Calculated properties

Compound; Space group; System; Method; Remark; Result; measured
antipolar orthorhombic zirconium(IV) oxide(001) surface; -; O termination above Zr, from the bulk band edges; DFT-r2SCAN; -; CBM depth below vacuum 3.6 eV; ZrO2 (phase not stated): electron affinity = 2.4 eV
rhodium(III) fluoride (RhF3); R-3c, #167; (01-12) surface plane, a half-occupied layer of F termination above F and Rh; DFT-r2SCAN; -; outward relaxation of surface F atoms relative to the slab center -0.10 Å; -
Ag2V3TeS6; Pm, #6; -; DFT-r2SCAN; -; E_f -0.8 eV per atom; -
bismuth disulfide (BiS2); C2/m, #12; -; r2SCAN+rVV10 with HSE06 band edges; only lower bounds; depth of the n-type pinning level below EC 0.48 eV; -
zincospiroffite (Zn2Te3O8); -; N_O, 8f site at (0.24, 0.52, 0.46); r2SCAN with HSE06 band edges; -; luminescence band width at 300 K for capture of an electron by the defect with charge 0 0.58 eV; -
monoclinic HfO2; P21/c; Si on Hf's site next to Ti on Hf's site; PBE0; "some electrons of Si_Hf–Ti_Hf(-3) may be the host's own; some electrons of Si_Hf(-2) may be the host's own"; pair binding energy (energy released on pairing) for (Si_Hf–Ti_Hf)⁻³ from Si_Hf⁻² + Ti_Hf⁻¹ -0.09 eV; -
Ni5Pt6; P1; (12-2) surface, ending in Ni5Pt6 over Ni5Pt6; DFT-r2SCAN; -; "average surface formation energy 1.72 J/m2; mean surface stress (fxx + fyy)/2 (tension positive) 3.3 N/m"; -
LaBi3Te6; P21/m, #11; Mg_La; DD-RSH-CAM; further charges may be stable; "ε(+1/-1) − Ev 0.22 eV; Ec − ε(+1/-1) 0.85 eV"; -